Computed values

rev-vdW-DF2//r2SCAN+rVV10 gives O$_2$ on the bare (001) surface of anatase TiO$_2$ (non-dissociative adsorption, θ = 0.78 nm⁻²) (remark: not checked against measurements; the real surface's reconstruction is left out; the surface is metastable, as it has a lower form) an E$_{ad}$ (negative values indicate attraction to the surface) of -0.13 eV.
r2SCAN+rVV10//rev-vdW-DF2 gives SiCl$_4$ adsorbed on Si-terminated Mo$_3$Si(110) precovered with 4.4 Cl per nm² (supercell area of 1.35 nm²) (remark: the same calculation in rev-vdW-DF2 missed its lab check on clean surfaces) an adsorption energy, with more negative values meaning stronger binding of -0.58 eV.
HSE06-D3//r2SCAN+rVV10 gives HBr adsorbate on 4H-SiC(000-1) with a complete C–H termination layer (non-dissociative adsorption, θ = 1.02 nm⁻²) (remark: not checked against measurements) an E$_{ad}$ (negative values indicate attraction to the surface) of -0.24 eV.
r2SCAN+rVV10 predicts that SiH$_2$I$_2$ on 1 ML H-capped Si(110) (one H atop each top Si) (non-dissociative adsorption, θ = 0.80 nm⁻²) (remark: not checked against measurements) has an E$_{ad}$ (negative values indicate attraction to the surface) of -0.36 eV.
r2SCAN+rVV10//rev-vdW-DF2 gives adsorbed MoO$_2$Cl$_2$ on Mo(110) with preadsorbed CO at 7.1 per nm² (supercell area of 1.12 nm²) (remark: the same calculation in rev-vdW-DF2 missed its lab check on clean surfaces; it may split as it lands) an adsorption energy, with more negative values meaning stronger binding of -4.28 eV and an adsorption energy difference from the bare surface (positive if weaker) of 1.29 eV.
r2SCAN+rVV10 predicts that TaF$_5$ adsorbed on the clean m-ZrO$_2$(-111) surface (non-dissociative adsorption, θ = 0.75 nm⁻²) (remark: not checked against measurements; counts from the monomer, though the vapour can be largely dimers) has an E$_{ad}$ (negative values indicate attraction to the surface) of -3.47 eV.
r2SCAN+rVV10 gives Hf(NEtMe)4 adsorbed on hydroxylated rutile SnO2(110), with 4.7 terminal OH and 4.7 bridging OH per nm² (non-dissociative adsorption, θ = 0.58 nm⁻²) (remark: not checked against measurements; the gap nearly closes, so it's sensitive to the cell and method; depends on the slab's thickness; at best metastable, as a reacted form is lower in r2SCAN+rVV10) an E$_{ad}$ (negative values indicate attraction to the surface) of -1.51 eV.
rev-vdW-DF2 gives Si2Cl6 adsorbed on Si-terminated tetragonal MoSi2(112) precovered with 16.9 Si per nm² (1.24 nm² cell) (remark: this method missed its lab check on clean surfaces; the surface itself rearranges; the layer rearranges into a lower form than its reference; the layer has a lower arrangement that the search missed) an adsorption energy, with more negative values meaning stronger binding of -0.66 eV and an adsorption energy difference from the bare surface (positive if weaker) of -0.08 eV.
ωB97M-V//r2SCAN+rVV10 predicts that GaMe3 adsorbed on fluorinated α-Al2O3(0001), with 5.1 terminal F and 5.1 bridging F per nm² (non-dissociative adsorption, θ = 0.73 nm⁻²) (remark: not checked against measurements; partly dissociated, with a bond stretched by over 18%; at best metastable, as a reacted form is lower in r2SCAN+rVV10; a bond of the surface opens) has an E$_{ad}$ (negative values indicate attraction to the surface) of -0.99 eV.
RPBE-D3//r2SCAN+rVV10 gives Si$_2$H$_6$ adsorbate on a clean bixbyite Y$_2$O$_3$(111) slab (non-dissociative adsorption, θ = 0.52 nm⁻²) (remark: not checked against measurements; at best metastable, as a reacted form is lower in r2SCAN+rVV10) an E$_{ad}$ (negative values indicate attraction to the surface) of -0.97 eV.
r2SCAN+rVV10//rev-vdW-DF2 predicts that HCOOH on Ir(111) in the presence of preadsorbed acac (3.1 ligands/nm²) (1.61 nm² cell, acac: acetylacetonate) (remark: the same calculation in rev-vdW-DF2 missed its lab check on clean surfaces; the layer rearranges into a lower form than its reference; the layer has a lower arrangement that the search missed; the search may have missed a lower arrangement of the layer) has an adsorption energy, with more negative values meaning stronger binding of -0.74 eV.
ωB97M-V//r2SCAN+rVV10 predicts that Ti(NMe2)4 adsorbed on GaN(0001), with NH2 on three in four of the top Ga atoms and NH3 on the rest (coverage 0.95 per nm², intact) (remark: not checked against measurements; the slab has an unscreened polarization field) has an E$_{ad}$ (negative values indicate attraction to the surface) of -0.78 eV.
rev-vdW-DF2 gives Rh(C2H4)2(acac) adsorbed on Rh(111) precovered with 1.3 acac per nm² (1.57 nm² cell, acac: acetylacetonate) (remark: this method missed its lab check on clean surfaces) an adsorption energy, with more negative values meaning stronger binding of -2.30 eV.
RPBE//rev-vdW-DF2 gives MoOBr on Si-terminated Mo$_5$Si$_3$(110) (remark: the same calculation in rev-vdW-DF2 missed its lab check) an adsorption energy, with more negative values meaning stronger binding of -3.64 eV and a ΔE$_{form}$ (ref. Mo(s), HBr(g), H$_2$O(g), H$_2$(g)) of -0.97 eV.
ωB97M-V//r2SCAN+rVV10 gives Pt(MeCp)Me3 adsorbed on a free monolayer of WS2 (non-dissociative adsorption, θ = 0.72 nm⁻²) (remark: not checked against measurements) an E$_{ad}$ (negative values indicate attraction to the surface) of -0.70 eV.
ωB97M-V//r2SCAN+rVV10 gives RuCp2 adsorbed on diamond(111), with one H on each top C atom (coverage 1.14 per nm², intact) (remark: not checked against measurements) an E$_{ad}$ (negative values indicate attraction to the surface) of -0.59 eV.